A sheet of Mo2SeTe3 (Pm) (2 layers) was studied in PBE+D3(BJ), where its N(E) within ~0.2 eV of E_F equals 0.333 states/eV per atom.
The (100) surface of SrPd2As2 (I4/mmm) (6.5 Å film) was studied in GGA-PBEsol, where its N(E) within ~0.2 eV of E_F equals 0.459 states/eV per atom.
Within GGA-PBEsol, Ru₂Ti (001) (I4₁/amd) (d_slab = 11.7 Å) is found to have a N(E) within ~0.2 eV of E_F of 1.350 states/eV per atom.
Within r²SCAN, a sheet of NbBiCl (P3m1) (1 layer) is found to have a N(E) within ~0.2 eV of E_F of 0.506 states/eV per atom.
Pt₄Ru (110) (I4/mmm) (d_slab = 5.9 Å) was studied in GGA-PBEsol, where its N(E) within ~0.2 eV of E_F equals 1.587 states/eV per atom.
Ti2W3 (C2/m) was studied in GGA-PBEsol, where its N(E) within ~0.2 eV of E_F equals 1.102 states/eV per atom.
ZrSeTe (P-3m1) was studied in PBE+D3(BJ), where its N(E) within ~0.2 eV of E_F equals 0.257 states/eV per atom.
AuCu3-type LaPd₃ was studied in r²SCAN (remark: doubtful), where its N(E) within ~0.2 eV of E_F equals 0.225 states/eV per atom.